Computed values

Task: estimate the r²SCAN+U result for NiFe2O4 [Imma, orthorhombic].
Answer: heat of formation -1.57 eV/atom
In experiments on NiFe2O4 (Fd-3m), the formation enthalpy is -1084 kJ/mol (298 K).

Task: estimate the PBEsol+DMFT at 600 K with a fixed double counting, paramagnetic result for Mg3Fe3SnGe2 [Pmmn] (double counting: fixed, bands: pbesol, kelvin: 600).
Answer: charge gap of the paramagnetic DMFT solution 0.0 eV, mass renormalisation factor within DMFT 4.17, Sommerfeld parameter γ per f.u. in dynamical mean-field theory (DMFT) 113.9 mJ/(mol K²), maximum persistent local magnetic moment along one axis in the paramagnetic state (DMFT) 1.73 μB and largest DMFT instantaneous local moment m_inst along the spin quantisation axis 2.28 μB

Task: estimate the r2SCAN meta-GGA result for the (105) surface of MoB [I41/amd].
Answer: electron work function 4.95 eV

Q: What does r²SCAN+D4 give for As2PoSe2 [R-3m, rhombohedral]?
A: The magnetic moment is 0.00 μB/atom.

Q: What does r²SCAN+U give for Cu2GeO4 [C2/m, monoclinic]?
A: The max. AM spin splitting is 0.60 eV, the average AM spin splitting is 0.094 eV and the energy gain of the most stable altermagnetic configuration over the lowest non-altermagnetic one is 0.0 meV per magnetic atom.

Q: What does r2SCAN meta-GGA give for Fe2Ru3RhSn2 [I-42d, tetragonal]?
A: The largest site-resolved magnetic moment is 3.40 μB, the saturation magnetisation μ_0M_s is 0.90 T, the Fermi-level spin polarization magnitude is 57 % and the energy by which FM order is favored over the best competing order is 201 meV per magnetic atom.

Task: estimate the r²SCAN+rVV10 result for Zn11P6S2 [I-43m].
Answer: cell volume per atom 18.2 Å³ per atom

Task: estimate the r2SCAN meta-GGA result for Mo3NH2 [P-6m2, hexagonal].
Answer: D_calc 9.26 g/cm^3, formation energy with respect to competing phases -22 meV per atom, cohesive energy per atom 4.65 eV/atom and electronic density of states at the Fermi level N(EF) 0.30 per eV per atom

Q: What does r2SCAN meta-GGA give for MnTc3O8 [P2]?
A: The heat of formation is -1.75 eV/atom.

Task: estimate the r²SCAN+rVV10 result for Fe5AgSe2 [P4mm, tetragonal].
Answer: cell volume per atom 17.4 Å³ per atom

Task: estimate the r2SCAN meta-GGA result for Nb2V4O9 [P-3c1, trigonal].
Answer: formation energy with respect to competing phases 18 meV per atom

Task: estimate the r2SCAN meta-GGA result for Ge3N4 [P-43m].
Answer: magnetic moment 0.00 μB/atom

Q: What does r²SCAN+rVV10 give for AgInZrTe4 [P1]?
A: The heat of formation is -0.54 eV/atom.

Q: What does r²SCAN+U give for CuPdO2 [Fmmm, orthorhombic]?
A: The D_calc is 7.20 g/cm^3 and the formation energy with respect to competing phases is 21 meV per atom.

Task: estimate the r2SCAN meta-GGA result for the (0001) surface plane of GeTc2O6 [P-31m, trigonal].
Answer: E_surf 1.27 J m-2

Task: estimate the r2SCAN meta-GGA result for WN2 [P63/mmc, hexagonal].
Answer: magnetic moment 0.00 μB/atom